According to r2SCAN on r2SCAN+rVV10 geometries, a surface Si atom (bonded to H and 2 Si, and to Ge of the adsorbate; level with the adsorbate-free surface's top heavy atom) beside reacted GeCl4 (split into Cl3Ge (on Si) and Cl (on Si)) on H-terminated Si(100)-(2×1) (one H per dimer atom) (coverage 0.85 per nm²) (remark: other products may be lower) has a Bader effective charge of silicon in the ground state of 0.72 e and a Bader charge of Si with the core hole (hole charge included) of -0.46 e.
At the r2SCAN on r2SCAN+rVV10 geometries level, a surface Si atom (bonded to 4 Ni and Si, and to W of the adsorbate; 0.1 Å above the adsorbate-free surface's top heavy atom) beside reacted WCl6 (split into Cl4W (on Ni and Si) and 2 × Cl (on Si)) on bare NiSi(010), in the setting Pnma, whose b is the shortest axis (coverage 0.89 per nm²) (remark: the thin slab distorts; the surface is metastable, as it has a lower form; other products may be lower) shows a Bader effective charge of silicon in the ground state of 0.34 e and a Bader charge of Si with the core hole (hole charge included) of -0.46 e.
At the r2SCAN meta-GGA level, a Ga dopant on a Si site (Ga_Si) in β-trisilicon tetranitride (P6₃/m) (charge -1, atom: Si with 4 N at 1.68 to 1.75 Å, 2.9 Å from the defect) shows a ground-state partial charge on silicon from Bader analysis of 3.11 e and a change in Si Bader charge relative to the perfect crystal of 0.00 e.
At the r2SCAN meta-GGA level, the Ga–H complex (Ga_Si–Hᵢ) in alpha-quartz silicon(IV) oxide (P3₂21) (charge 0) shows a q_Bader(Si) for one atom 3.1 Å from the defect center of 3.25 e, a q_Bader(O) for one atom 3.2 Å from the defect center of -1.63 e, a mean Bader charge on 2 O atoms at 3.4 Å from the defect centre of -1.63 e, a q_Bader(Si) for one atom 3.4 Å from the defect center of 3.25 e, a q_Bader(O) for one atom 3.7 Å from the defect center of -1.63 e and a q_Bader(Si) for one atom 3.8 Å from the defect center of 3.25 e.
At the r2SCAN on r2SCAN+rVV10 geometries level, a surface Si atom (bonded to 3 Co and 2 Si, and to O of the adsorbate; 0.1 Å below the adsorbate-free surface's top heavy atom) beside intact adsorbed W(CO)6 on clean Si-Co-Si trilayer-terminated CoSi₂(111) (coverage 0.91 per nm²) (remark: partly dissociated, with a bond stretched by over 18%; at best metastable, as a reacted form is lower) shows a Bader effective charge of silicon in the ground state of 1.10 e and a Bader charge of Si with the core hole (hole charge included) of 0.33 e.
According to r2SCAN on r2SCAN+rVV10 geometries, a Si atom (bonded to H and 3 N, and to N of the surface) of intact adsorbed SiH(NMe2)3 on clean TiN(100) surface (coverage 0.86 per nm²) has a Bader effective charge of silicon in the ground state of 2.98 e.
According to r2SCAN meta-GGA, the Cl–N complex (Cl_C–N_C) in 4H-carborundum (4H polytype, charge +2, on the C site with 4 Si at 1.88 to 1.90 Å) has a q_Bader(Si) for one atom 1.8 Å from the defect center of 1.95 e, a 2-atom average QTAIM charge for the lower-valued of 2 kinds of Si site 2.5 Å from the defect centre of 2.71 e, a mean Bader charge on the 2 Si atoms in the higher-valued of 2 groups at 2.5 Å from the defect centre of 2.83 e, a q_Bader(C) for one atom 2.6 Å from the defect center of -2.73 e, a q_Bader(C) for one atom 2.7 Å from the defect center of -2.73 e and a q_Bader(C) for one atom 3.2 Å from the defect center of -2.73 e.
According to r2SCAN on r2SCAN+rVV10 geometries, a surface Si atom (bonded to 2 Si and Ge, and to O of the adsorbate; 2.5 Å below the adsorbate-free surface's top heavy atom) beside reacted O3 (split into 3 × O (on Si)) on Si₀.₅Ge₀.₅(100) surface with OH bound to the Si atom and H to the Ge atom of each dimer, on alternating sides of the row (coverage 0.82 per nm²) (remark: one random arrangement of the alloy; other products may be lower) has a Bader effective charge of silicon in the ground state of 1.00 e and a Bader charge of Si with the core hole (hole charge included) of -0.10 e.
At the r2SCAN on r2SCAN+rVV10 geometries level, a Si atom (in SiH3; bonded to 3 H, and to O of the surface) of the adsorbed product of the step O-H* + Si2H6 → O-SiH3* + SiH4 on hydroxylated α-Al₂O₃(0001) slab carrying 15.3 bridging OH groups per square nanometer of surface (coverage 0.73 per nm²) (remark: the product may have lower forms) shows a Bader effective charge of silicon in the ground state of 2.81 e, a Bader charge of Si with the core hole (hole charge included) of 2.25 e and an extra electrons in the adsorbate's Bader volumes with the core hole relative to the ground state (overestimate of charge transfer) of 0.31.
According to r2SCAN meta-GGA, vacancy-mediated Si diffusion in ruthenium monoaluminide (Pm-3m) (on Al's site, paired with a vacancy of Al) (remark: a structure wasn't relaxed in its final electronic state) has a q_Bader(Si) at the transition state of 0.57 e, a Si magnetic moment at the saddle point of 0.0 Bohr magnetons, a defect relaxation volume in the saddle-point configuration of -0.9 Å3, a d_min(Si-Ru) at the TS of 2.50 angstrom and a d_min(Si-Al) at the TS of 2.96 angstrom.
At the r2SCAN meta-GGA level, Si_Ta substitutional defect in amorphous Ta₄N (mean over sites) (remark: a learned potential made the glass) shows a Bader effective charge of Si, positive for electron loss of -0.74 e, a Bader region volume of the Si atom of 17.4 Å3, a local moment on the Si atom of 0.0 Bohr magnetons and a nearest-neighbour distance from Si of 2.42 angstrom.
At the r2SCAN on r2SCAN+rVV10 geometries level, a Si atom (bonded to H and 3 N) of intact adsorbed SiH(NMe2)3 on clean NiAl(110) surface (coverage 1.08 per nm²) (remark: at best metastable, as a reacted form is lower) shows a Bader effective charge of silicon in the ground state of 2.93 e.